Calculated properties

N2* dissociation to 2 N* on Ru(0001); harmonic transition-state theory on r2SCAN+rVV10//rev-vdW-DF2 (remark: the same calculation in rev-vdW-DF2 missed its lab check on barriers); log10 of the forward rate constant in s⁻¹ (200 °C): -2.4; log10 of the forward rate constant in s⁻¹ (300 °C): 0.1; log10 of the forward rate constant in s⁻¹ (400 °C): 1.9; log10 of the backward rate constant in s⁻¹ (300 °C, per site at unit coverages): -15.3; log10 of the reaction probability per collision from the gas (300 °C): -8.3
CH3OH* → CH2OH* + H* on Mo(110) already carrying 6.2 × 10¹⁴ Br adatoms/cm², 1.12 nm² cell; harmonic transition-state theory on RPBE//rev-vdW-DF2; log10 of the forward rate constant in s⁻¹ (200 °C): 0.5; log10 of the forward rate constant in s⁻¹ (300 °C): 2.5; log10 of the forward rate constant in s⁻¹ (400 °C): 4.0; log10 of the backward rate constant in s⁻¹ (300 °C, per site at unit coverages): 4.5
the reaction AlBrCl* → AlCl* + Br* on Al-terminated Al3Ta(110); harmonic transition-state theory on rev-vdW-DF2 (remark: this method missed its lab check on barriers); log10 of the forward rate constant in s⁻¹ (200 °C): 6.2; log10 of the forward rate constant in s⁻¹ (300 °C): 7.3; log10 of the forward rate constant in s⁻¹ (400 °C): 8.1; log10 of the backward rate constant in s⁻¹ (300 °C, per site at unit coverages): 11.2
the reaction Ir(MeCp)(cod)* + H* → Ir(cod)* + MeCpH* on Ir(211), MeCpH: 1-methylcyclopentadiene, cod: 1,5-cyclooctadiene; harmonic transition-state theory on RPBE//rev-vdW-DF2 (remark: a much lower path may exist); log10 of the forward rate constant in s⁻¹ (200 °C, per site at unit coverages): -2.7; log10 of the forward rate constant in s⁻¹ (300 °C, per site at unit coverages): 0.2; log10 of the forward rate constant in s⁻¹ (400 °C, per site at unit coverages): 2.2; log10 of the backward rate constant in s⁻¹ (300 °C, per site at unit coverages): -16.0
the reaction CH2CHC(O)CHCCHC* → CH2CHCO* + CHCCHC* on Rh(111); harmonic transition-state theory on RPBE//rev-vdW-DF2; log10 of the forward rate constant in s⁻¹ (200 °C): 2.5; log10 of the forward rate constant in s⁻¹ (300 °C): 4.4; log10 of the forward rate constant in s⁻¹ (400 °C): 5.8; log10 of the backward rate constant in s⁻¹ (300 °C, per site at unit coverages): 4.0
the reaction SiIN(C(CH3)(NCH(CH3)2))(CH(CH3)2)* → iPr-amd* + SiI* on Ni/Si-terminated NiSi(111), iPr-amd: N,N'-diisopropylacetamidinate; harmonic transition-state theory on optB88-vdW//rev-vdW-DF2 (remark: the same calculation in rev-vdW-DF2 missed its lab check on barriers; the surface itself rearranges; the saddle has no imaginary mode on a rigid slab; the saddle is mainly another motion than the bond's breaking); log10 of the forward rate constant in s⁻¹ (200 °C): 9.9; log10 of the forward rate constant in s⁻¹ (300 °C): 10.4; log10 of the forward rate constant in s⁻¹ (400 °C): 10.8